{"compound": "Na3CoGeO5", "space_group": "P2_1", "method": "r2SCAN+U", "crystallographic density Dx [g/cm^3]": 3.41, "E_hull (compound itself excluded from the hull) [meV atom⁻¹]": 76}
{"compound": "Nb4MoC5", "space_group": "I4/m", "method": "r2SCAN meta-GGA", "crystallographic density Dx [g/cm^3]": 7.91, "E_hull (compound itself excluded from the hull) [meV atom⁻¹]": 68, "cohesive energy (E_coh) [eV/atom]": 7.42, "density of states at the Fermi energy [per eV per atom]": 0.39}
{"compound": "ScNiAl", "space_group": "Pnma", "method": "r2SCAN meta-GGA", "crystallographic density Dx [g/cm^3]": 4.59, "E_hull (compound itself excluded from the hull) [meV atom⁻¹]": -15, "cohesive energy (E_coh) [eV/atom]": 4.74, "density of states at the Fermi energy [per eV per atom]": 0.45}
{"compound": "NaTlTe2", "space_group": "I-42d", "method": "DFT (PBE)", "crystallographic density Dx [g/cm^3]": 4.82, "E_hull (compound itself excluded from the hull) [meV atom⁻¹]": 79, "cohesive energy (E_coh) [eV/atom]": 2.38}
{"compound": "CoNbCl6", "space_group": "Fdd2", "method": "DFT (PBE)", "crystallographic density Dx [g/cm^3]": 2.73, "cohesive energy (E_coh) [eV/atom]": 3.64}
{"compound": "TlCuTe", "space_group": "Pnma", "method": "r2SCAN+rVV10", "crystallographic density Dx [g/cm^3]": 9.07, "E_hull (compound itself excluded from the hull) [meV atom⁻¹]": 51, "cohesive energy (E_coh) [eV/atom]": 3.16}
{"compound": "NaCaBi", "space_group": "F-43m", "method": "r2SCAN meta-GGA", "crystallographic density Dx [g/cm^3]": 4.33, "E_hull (compound itself excluded from the hull) [meV atom⁻¹]": 12, "cohesive energy (E_coh) [eV/atom]": 2.65}
{"compound": "CsMn3O6", "space_group": "Cm", "method": "r2SCAN meta-GGA", "crystallographic density Dx [g/cm^3]": 4.24, "E_hull (compound itself excluded from the hull) [meV atom⁻¹]": -12, "cohesive energy (E_coh) [eV/atom]": 4.82}
{"compound": "PaTcP", "space_group": "P63/mmc", "method": "r2SCAN+rVV10", "crystallographic density Dx [g/cm^3]": 11.09, "E_hull (compound itself excluded from the hull) [meV atom⁻¹]": 127, "cohesive energy (E_coh) [eV/atom]": 6.52, "density of states at the Fermi energy [per eV per atom]": 1.13}
{"compound": "Y2Fe2ZnSi3", "space_group": "Amm2", "method": "r2SCAN meta-GGA", "crystallographic density Dx [g/cm^3]": 5.37, "cohesive energy (E_coh) [eV/atom]": 4.74, "density of states at the Fermi energy [per eV per atom]": 0.33}
{"compound": "Mn3NiSb2", "space_group": "P4/nmm", "method": "r2SCAN meta-GGA", "crystallographic density Dx [g/cm^3]": 7.23, "E_hull (compound itself excluded from the hull) [meV atom⁻¹]": 63, "cohesive energy (E_coh) [eV/atom]": 3.45, "density of states at the Fermi energy [per eV per atom]": 0.40}
{"compound": "Ac2NiCoO6", "space_group": "R-3", "method": "r2SCAN+U", "crystallographic density Dx [g/cm^3]": 9.26, "E_hull (compound itself excluded from the hull) [meV atom⁻¹]": -11}
{"compound": "CsCl-type PdAl", "method": "DFT (PBE)", "crystallographic density Dx [g/cm^3]": 7.61, "cohesive energy (E_coh) [eV/atom]": 4.44, "density of states at the Fermi energy [per eV per atom]": 0.32, "measured": "density 7.812 g/cm³ (cubic, phase stable above 1128 K, X-ray)"}
{"compound": "USbP", "space_group": "P4/nmm", "method": "r2SCAN meta-GGA", "crystallographic density Dx [g/cm^3]": 9.14, "E_hull (compound itself excluded from the hull) [meV atom⁻¹]": 86, "cohesive energy (E_coh) [eV/atom]": 4.61, "density of states at the Fermi energy [per eV per atom]": 0.29}
{"compound": "PaTc2Sn", "space_group": "Fm-3m", "method": "r2SCAN meta-GGA", "crystallographic density Dx [g/cm^3]": 12.20, "cohesive energy (E_coh) [eV/atom]": 5.78, "density of states at the Fermi energy [per eV per atom]": 0.71}
{"compound": "Ni3Bi2S2", "space_group": "R-3m", "method": "r2SCAN+rVV10", "crystallographic density Dx [g/cm^3]": 8.84, "E_hull (compound itself excluded from the hull) [meV atom⁻¹]": 56, "cohesive energy (E_coh) [eV/atom]": 3.99, "density of states at the Fermi energy [per eV per atom]": 0.41, "measured": "Ni3Bi2S2 (parkerite, Pmc21): density 8.4 g/cm³"}
{"compound": "Ti3Sb", "space_group": "Pm-3m", "method": "r2SCAN meta-GGA", "crystallographic density Dx [g/cm^3]": 6.15, "E_hull (compound itself excluded from the hull) [meV atom⁻¹]": 43, "cohesive energy (E_coh) [eV/atom]": 4.55, "density of states at the Fermi energy [per eV per atom]": 1.06}
{"compound": "Ag2PbSiS4", "space_group": "I-42m", "method": "r2SCAN+rVV10", "crystallographic density Dx [g/cm^3]": 5.62, "E_hull (compound itself excluded from the hull) [meV atom⁻¹]": 9, "cohesive energy (E_coh) [eV/atom]": 3.85}
{"compound": "YAuSn", "space_group": "P63mc", "method": "r2SCAN meta-GGA", "crystallographic density Dx [g/cm^3]": 9.51, "E_hull (compound itself excluded from the hull) [meV atom⁻¹]": 51, "cohesive energy (E_coh) [eV/atom]": 4.51, "density of states at the Fermi energy [per eV per atom]": 0.119}
{"compound": "RaPtBi", "space_group": "P-6m2", "method": "r2SCAN+rVV10", "crystallographic density Dx [g/cm^3]": 10.75, "E_hull (compound itself excluded from the hull) [meV atom⁻¹]": -3, "cohesive energy (E_coh) [eV/atom]": 4.22, "density of states at the Fermi energy [per eV per atom]": 0.78}
{"compound": "TiNi3", "space_group": "R-3m", "method": "r2SCAN meta-GGA", "crystallographic density Dx [g/cm^3]": 8.16, "E_hull (compound itself excluded from the hull) [meV atom⁻¹]": -93, "cohesive energy (E_coh) [eV/atom]": 5.12, "density of states at the Fermi energy [per eV per atom]": 0.24}
{"compound": "ilmenite-type MnSnO3", "space_group": "R-3", "method": "r2SCAN+U", "crystallographic density Dx [g/cm^3]": 6.08, "E_hull (compound itself excluded from the hull) [meV atom⁻¹]": 1}
{"compound": "CoWO4·H2O", "space_group": "P-1", "method": "r2SCAN+U", "crystallographic density Dx [g/cm^3]": 5.06, "E_hull (compound itself excluded from the hull) [meV atom⁻¹]": 40}
{"compound": "HgIBr", "space_group": "Cm", "method": "r2SCAN+rVV10", "crystallographic density Dx [g/cm^3]": 6.31, "E_hull (compound itself excluded from the hull) [meV atom⁻¹]": 11, "cohesive energy (E_coh) [eV/atom]": 1.65}
{"compound": "RhGaAl", "space_group": "C222_1", "method": "r2SCAN meta-GGA", "crystallographic density Dx [g/cm^3]": 7.06, "E_hull (compound itself excluded from the hull) [meV atom⁻¹]": 125, "cohesive energy (E_coh) [eV/atom]": 4.61, "density of states at the Fermi energy [per eV per atom]": 0.25}
{"compound": "FeCo3Ge2", "space_group": "Immm", "method": "r2SCAN meta-GGA", "crystallographic density Dx [g/cm^3]": 8.91, "cohesive energy (E_coh) [eV/atom]": 4.53, "density of states at the Fermi energy [per eV per atom]": 0.16}
{"compound": "GdCBr", "space_group": "C2/m", "method": "r2SCAN+rVV10", "crystallographic density Dx [g/cm^3]": 6.25, "E_hull (compound itself excluded from the hull) [meV atom⁻¹]": -25, "cohesive energy (E_coh) [eV/atom]": 5.76, "density of states at the Fermi energy [per eV per atom]": 0.28}
{"compound": "AcB2Cl", "space_group": "Immm", "method": "r2SCAN+rVV10", "crystallographic density Dx [g/cm^3]": 6.52, "cohesive energy (E_coh) [eV/atom]": 5.70, "density of states at the Fermi energy [per eV per atom]": 0.081}
{"compound": "NaOsO3", "space_group": "P21/m", "system": "no spin", "method": "r2SCAN meta-GGA", "crystallographic density Dx [g/cm^3]": 8.04, "cohesive energy (E_coh) [eV/atom]": 4.96, "density of states at the Fermi energy [per eV per atom]": 0.285}
{"compound": "RbAuF4", "space_group": "Pm-3m", "method": "r2SCAN meta-GGA", "crystallographic density Dx [g/cm^3]": 3.70, "E_hull (compound itself excluded from the hull) [meV atom⁻¹]": 46, "cohesive energy (E_coh) [eV/atom]": 3.19, "measured": "RbAuF4 (KBrF4 type, I4/mcm): density 5.25 g/cm³ (powder, X-ray density)"}
{"compound": "LiYTe2", "space_group": "P-42_1m", "method": "r2SCAN+rVV10", "crystallographic density Dx [g/cm^3]": 4.88, "cohesive energy (E_coh) [eV/atom]": 4.23}
{"compound": "NaO3", "space_group": "Imm2", "method": "r2SCAN+rVV10", "crystallographic density Dx [g/cm^3]": 2.32, "E_hull (compound itself excluded from the hull) [meV atom⁻¹]": 29, "cohesive energy (E_coh) [eV/atom]": 3.08}